DFT results

GAM gives Mg₂Ta₂O₇ (#12) ([100] axis strained uniaxially by -1.5%) a hole effective mass (harmonic mean over directions) of 1.677 m_0, a median of the energy distribution of optical transitions of 8.465 eV, a strain-induced change in total energy of 1.239 meV per atom and a uniaxial stress σ (positive in tension) of -1.844 GPa.
PBEsol predicts that SnSi₄O₉ (#5) (external pressure of 6 GPa) has a hole effective mass (harmonic mean over directions) of 2.512 m_0.